Calculated properties

When Zn-Hf co-doped wurtzite GaN with 8.33% Zn and 8.33% Hf on the cation sites ((0001) growth plane, +2% biaxial strain, disorder represented by a single quasi-random Ga<sub>40</sub>Zn<sub>4</sub>Hf<sub>4</sub>N<sub>48</sub> supercell) is calculated with GGA-PBEsol (remark: not checked against measurements), the electromechanical coupling factor kt² is 6.0 %.
When Na-Y co-doped wurtzite ZnO with 16.7% Na and 16.7% Y on the cation sites (stress-free, Zn<sub>32</sub>Na<sub>8</sub>Y<sub>8</sub>O<sub>48</sub> SQS supercell, one configuration) is calculated with GGA-PBEsol (remark: not checked against measurements; functionals disagree widely), the electromechanical coupling factor kt² is 21.8 %.
We ran GGA-PBEsol on wz-ZnO with Ce and compensating vacancies on 4.17% and 4.17% of the cation lattice sites, respectively (stress-free, Zn<sub>44</sub>Ce<sub>2</sub>O<sub>48</sub> SQS supercell, one configuration) (remark: not checked against measurements) and found that its electromechanical coupling factor kt² is 4.9 %.
When Mg-Sn co-doped wurtzite GaN with 16.7% Mg and 16.7% Sn on the cation sites (stress-free, Ga<sub>32</sub>Mg<sub>8</sub>Sn<sub>8</sub>N<sub>48</sub> SQS supercell, one configuration) is calculated with HSE (remark: not checked against measurements), the electromechanical coupling factor kt² is 3.4 %.
When Ca-Ti co-doped wurtzite Al<sub>0.67</sub>Sc<sub>0.33</sub>N with 8.33% Ca and 8.33% Ti on the cation sites (stress-free, Al<sub>24</sub>Sc<sub>16</sub>Ti<sub>4</sub>Ca<sub>4</sub>N<sub>48</sub> SQS supercell, one configuration) is calculated with r²SCAN (remark: the same calculation in r2SCAN+rVV10 missed its lab check; functionals disagree widely), the electromechanical coupling factor kt² is 25.7 %.
When Ca-Ge co-doped wurtzite GaN with 4.17% Ca and 4.17% Ge on the cation sites (stress-free, Ga<sub>44</sub>Ca<sub>2</sub>Ge<sub>2</sub>N<sub>48</sub> SQS supercell, one configuration) is calculated with HSE (remark: not checked against measurements), the electromechanical coupling factor kt² is 1.8 %.
When wz-ZnO with Sn and compensating vacancies on 2.08% and 2.08% of the cation lattice sites, respectively (stress-free, Zn<sub>46</sub>SnO<sub>48</sub> SQS supercell, one configuration) is calculated with r2SCAN+rVV10 (remark: not checked against measurements), the electromechanical coupling factor kt² is 12.0 %.
When wz-Zn<sub>0.67</sub>Mg<sub>0.33</sub>O with Sc and compensating vacancies on 12.5% and 6.25% of the cation lattice sites, respectively (stress-free, Zn<sub>23</sub>Mg<sub>16</sub>Sc<sub>6</sub>O<sub>48</sub> SQS supercell, one configuration) is calculated with r2SCAN+rVV10 (remark: not checked against measurements; functionals disagree widely), the electromechanical coupling factor kt² is 51.3 %.